Computed values

| Formula | Case | Method | Remark | Closest Mn-N separation at the solute atom [Å] | Closest Mn-Cu separation at the solute atom [Å] | Closest Mn-Al separation at the solute atom [Å] | Bader charge of solute Mn [e] | Hirshfeld-projected local moment on the Mn impurity atom [μB] | Voronoi cell volume of the Mn solute [Å3] |
|---|---|---|---|---|---|---|---|---|---|
| Mn on the Al site at the CSL interface between Al-terminated θ-CuAl₂(001) and TiN(001) | lowest-energy site, one solute atom per 0.72 nm², 1:4 surface unit cell match, twist angle 0°, TiN strain 0.3% and 0.3% | DFT-r2SCAN | an idealized interface, with no sites tried inside the TiN | 1.98 | 2.54 | 2.69 | 0.24 | 3.51 | 15.1 |